First-principles data

| Formula | Symmetry | Case | Method | Remark | Result |
|---|---|---|---|---|---|
| Hf2W3Al | P63/mmc, #194 | (10-10) surface plane | r2SCAN | - | work function 4.12 eV |
| CoRu2Si3 | P212121, #19 | - | r2SCAN | - | compression modulus 221 GPa |
| NiRh2O4 (nickel rhodite) | Imma, #74 | (103) surface plane, on: cation | r2SCAN+U | - | NH3 adsorption energy at a metal or metalloid cation site -1.87 eV |
| Sc4Zr3Ta4C8 | C2/m, #12 | - | r2SCAN | - | enthalpy of formation -0.72 eV atom⁻¹ |
| Li3In7P8 | I-4m2 | (213) surface | r2SCAN+rVV10 | - | surface formation energy 0.81 J/m^2 |
| Li2TlZn4AlS8 | P-42m, #111 | - | HSE06 | - | theoretical E_gap 2.88 eV |
| PdBe4Zn | Pmma, #51 | interstitial H (H_i) | r2SCAN | in a cell of 24 atoms | binding energy of a single interstitial H atom -1.18 eV; change in cell volume induced by one extra hydrogen atom 4.2 Å³ |
| MgMnO4 | P-1, #2 | (012) surface plane | r2SCAN | - | surface formation energy 0.55 J/m^2 |